Computed values

Within r2SCAN on HSE06 geometries, the Au_Sn defect in rutile tin(IV) oxide in P4₂/mnm (charge 0, spin 1/2, about C2h symmetry, nucleus: Sn with 6 O at 2.01 to 2.07 Å, 3.22 Å from the atom with the most spin, mean of 2 alike) is found to have an atomic spin population (Voronoi partitioning) of 0.001 electrons.
An ordered monolayer of the phosphonic acid C12H27O3P (R-PO(OH)2 → RPO3H* + H*, R = dodecyl, H* on a surface anion) on bare monoclinic ZrO2(001) (2.48 molecules per nm², 2 per cell) was studied in BEEF-vdW on rev-vdW-DF2 geometries (remark: this kind of calculation missed its lab check; such changes were mostly too negative; the surface may rebuild to a lower form; protons moved, so the layer isn't quite the equation's product; includes a rearrangement of the surface), where its surface-dipole contribution to the work function change on coating (vacuum-level step, no band bending) equals -1.63 eV.
the gas-phase ion-pair formation e⁻ + Pt(CO)3(SMe2) → Pt(CO)3⁻ + Me2S⁺ + e⁻ was studied in B2GP-PLYP-D3(BJ)//ωB97X-D3(BJ) (remark: not checked against measurements), where its thermodynamic threshold (T = 0 K) equals 7.83 eV.
The Al PKA in AlAs (aluminium arsenide) in F4̄3m (individual trajectory, 144-atom cell, T = 0 K, struck atom bound to 4 As atoms and given 24.8 eV of kinetic energy, directed about 3° from [111] and 3° from the direction of a bonding partner, As atom 2.5 Å forward along the recoil axis at a lateral offset of 0.1 Å) was studied in PBEsol on r2SCAN geometries (remark: not checked against measurements), where its excess energy of the relaxed damaged cell over the undamaged cell equals 9.51 eV.
the reaction Ir(EtCp)(cod)* → Ir(cyclo[CCH2CH2CHCHCH2CH2CH])(EtCp)* + H* on Ir(111) precovered with 5.6 CO per nm² (1.61 nm² cell, cod: 1,5-cyclooctadiene) was studied in harmonic transition-state theory on rev-vdW-DF2 (remark: this method missed its lab check on clean surfaces' barriers; the barrier may be too high, as the path starts above the reactants' lowest state; may be too fast, as any rise to the separated fragments isn't counted), where its log10(kf/s⁻¹) at 200 °C equals 2.9, its log10(kf/s⁻¹) at 300 °C equals 4.6 and its log10(kf/s⁻¹) at 400 °C equals 5.8.
A free-standing 1.39 nm thick (111) film of TiAl in P4/mmm (indices of the four-atom cell, 6 atomic layers) was studied in RPBE on rescaled r2SCAN geometries (remark: this method missed its lab check on elements' work functions), where its work function equals 4.20 eV.
Within a mean-field microkinetic model on rev-vdW-DF2 (worse than guessing on published processes), thermal ALD of RuAl on Al/Ru-terminated RuAl(110) from Ru(dmbd)(CO)3, then Al(C2H5)3 (doses: 10 Pa for 2 s then 100 Pa for 10 s, with 5 s purges, dmbd: 2,3-dimethylbutadiene) (remark: this model missed its lab check; the model has no sink for the precursor's carbon, so any that stays limits growth; no growth of RuAl, with solid C favoured; that may be false, as this functional puts deposition too far uphill) is found to have a net Al atom uptake per ALD cycle at 200 °C of 0.011 atoms/nm² and a net Ru atom uptake per ALD cycle at 200 °C of 0.00 atoms/nm².
Within r2SCAN meta-GGA, S on C's site next to interstitial F in 4H-SiC in P63mc (in its lowest form at each charge) (remark: not checked against measurements) is found to have a minimum eigenvalue of the elastic dipole tensor P(q = -1), electron chemical potential at the VBM (positive for a defect that expands the host) of 23.9 eV, a middle principal elastic dipole moment at charge -1, Fermi level at VBM (sign convention: positive expands the crystal) of 26.6 eV and a highest principal component of the elastic dipole tensor, P_max (charge state -1, Fermi level at the valence band maximum, positive for expansion of the host) of 28.7 eV.
Within HSE06 hybrid DFT, the Sb_N defect in wurtzite aluminium nitride (charge -1, spin 1/2, about Cs symmetry, nucleus: Sb with 4 Al at 2.36 to 2.41 Å, part of the defect, 2.41 Å from the atom with the most spin) (remark: the isotropic part lacks core polarization) is found to have a principal component of the ¹²¹Sb hyperfine A tensor with the lowest absolute value of -13.9 MHz, a ¹²¹Sb principal hyperfine coupling constant of intermediate magnitude of -15.1 MHz and a largest-magnitude principal component of A(¹²¹Sb) of -16.0 MHz.
Within HSE06 on r2SCAN geometries, an O atom (bonded to 2 In and 1 Ga; 3.86 Å from the defect) at an O vacancy holding one H (charge -1; as H on metal; the missing O was bonded to 4 In; nearest metals In at 1.7 Å, In at 1.9 Å, In at 2.6 Å, In at 2.6 Å and In at 4.0 Å) in amorphous In-Ga-Zn oxide (In:Ga:Zn = 10:1:1) (remark: such values missed their lab check; a learned potential made the glass; it may ionize in a larger cell; metals trap two of the electrons, and in HSE06 such forms are almost never as stable as charge +1) is found to have a ¹⁷O quadrupole coupling constant (C_Q) of 5.32 MHz.
Within harmonic transition-state theory on RPBE//rev-vdW-DF2, the reaction Cu(hfac)(vtms)* → Cu(CF3C(O)CC(CF3)O)(vtms)* + H* on Al/Cu-terminated θ-CuAl2(101) (hfac: hexafluoroacetylacetonate, vtms: vinyltrimethylsilane, SiC5H12) (remark: a much lower path may exist) is found to have a log10(kf/s⁻¹) at 200 °C of -2.1, a log10(kf/s⁻¹) at 300 °C of 0.6, a log10(kf/s⁻¹) at 400 °C of 2.5 and a log10 γ at 300 °C, γ = reaction probability per gas-surface collision of -16.3.
Within RPBE on rescaled r2SCAN geometries, a free-standing (111) slab, 0.71 nm thick, of Ag (metallic silver) in Fm3̄m (3 layers of atoms, upper face decorated with ordered fluorine adatoms (6.9 nm⁻²), J ∥ [12̄1], T = 300 K) (remark: not checked against measurements) is found to have a width-normalised ballistic conductance for a chemical potential shift of -0.2 eV of 6.23 G₀/nm, a width-normalised ballistic conductance for a chemical potential shift of -0.1 eV of 6.36 G₀/nm, a width-normalised ballistic conductance for a chemical potential shift of +0.1 eV of 6.46 G₀/nm and a width-normalised ballistic conductance for a chemical potential shift of +0.2 eV of 6.59 G₀/nm.
interstitial H in amorphous In-Ga-Zn oxide (In:Ga:Zn = 2:3:1) (174-atom sample no. 3) was studied in DD-PBE0 + transition-state theory with r2SCAN prefactors (remark: a learned potential made the glass; the activation energy is too high, to judge by measurements), where its log10 diffusion coefficient (cm²/s) of the defect with charge +1 at T = 100 °C equals -16.8.
The reaction Al-O + H2 → Al-H + H-O of one molecule with one Al-O bond in Zr₂Al₂O₇ (amorphous) (single site picked for low TS energy, d(Al–O) = 1.86 Å, attacked Al coordination 5 O, leaving O coordination 2 Al + 2 Zr, angles to the bond at that O = 90°, 132°, 140°) was studied in PBE0-D3(BJ) on r2SCAN+rVV10 geometries (remark: barely checked against measurements; a learned potential made the glass; probably about 0.2 eV too low, to judge by coupled cluster on molecules; the search is unsure in glasses with a metal), where its energy of the transition state with respect to the separated reactants (free molecule and glass) equals 1.12 eV and its reaction barrier measured from the molecule's most stable state beside the bond equals 0.33 eV.
Within rev-vdW-DF2, an ordered monolayer of the alkyne C14H26 (R-C≡CH → RCC* + ½ H2, R = dodecyl) on adsorbate-free Al(111) surface (4.15 molecules/nm², 2 per cell) (remark: this kind of calculation missed its lab check; such tilts were far too large) is found to have an average angle between the molecular tails and the surface normal of 42.5 deg.
An N atom (in C8H24N4Ta; bonded to 2 C and Ta; N-C 1.45 Å, N-Ta 1.97 Å; one of 3 alike) of the adsorbed product of the step Ge-H* + Ta(NMe2)5 → Ge-Ta(NMe2)4* + HNMe2 on Ge(100)-(2×1):H with H–Ge–Ge–H dimers (0.78 nm⁻² coverage) was studied in r2SCAN ΔSCF on r2SCAN+rVV10 geometries (remark: not checked against measurements; the product may have lower forms), where its ΔBE(N 1s) referenced to N with 2 C neighbors and one Ta neighbor in gaseous Ta(NMe2)5, 5-atom average equals 0.42 eV, its ground-state (initial-state) contribution to the N 1s binding-energy shift relative to N bonded to 2 C and Ta in gaseous Ta(NMe2)5, averaged over 5 such atoms equals 1.81 eV and its screening part of the nitrogen 1s chemical shift, ref. N bound to 2 C and Ta in gaseous PDMAT, averaged over 5 such atoms equals -1.39 eV.